{"compound": "Ta3TiV2Cu2", "space_group": "Pmm2", "method": "DFT (PBEsol)", "E_form [eV/atom]": 0.09}